{"compound": "Cr2AgS4", "space_group": "C2/m", "system": "(001) surface, 15.8 Å film", "method": "HSE12", "remark": "doubtful: this k-mesh is coarse for a metal", "vacuum work function [eV]": 5.43}
{"compound": "CuRu(11-20) surface", "space_group": "P-6m2, hexagonal", "system": "5.2 Å slab", "method": "r2SCAN", "vacuum work function [eV]": 4.36}
{"compound": "SnHgCa(10-10) surface", "space_group": "P63mc, hexagonal", "system": "12.5 Å slab", "method": "LDA", "vacuum work function [eV]": 4.36}
{"compound": "Y2Au2Bi", "space_group": "P4/mbm", "system": "(100) surface, 7.9 Å film", "method": "MS-PBEl", "vacuum work function [eV]": 3.62}